{"formula": "CH2CNH on Cu(111)", "xc": "rev-vdW-DF2", "shortest C-Cu distance (adsorbate C, surface Cu) [Å]": 1.93, "shortest N-Cu distance (adsorbate N, surface Cu) [Å]": 2.04, "longest C–H bond in the adsorbed species [Å]": 1.10, "intra-adsorbate C–C bond length [Å]": 1.41, "C-N bond length of the adsorbed species [Å]": 1.37, "N-H bond length of the adsorbed species [Å]": 1.03}